Simulation summary

* symmetric Σ17 (530)[001] tilt boundary in bcc Mo with S atoms at the interface, interstitial, 3.46 solute atoms per nm²: PBEsol + Landauer transport (remark: the same calculation in r2SCAN missed its lab check on pure metals' clean boundaries; the solute changed the boundary's structure; may not be converged) specific resistance added to the clean boundary's 0.128 fΩ m², specific resistance 0.939 fΩ m², mean electron reflection probability 53.7 %, Landauer conductance per area 0.5721 ×10¹⁵ S/m²